Calculated properties

We ran r2SCAN on Ni3Si2 (Pnma) and found that its D(EF) is 0.51 per eV per atom.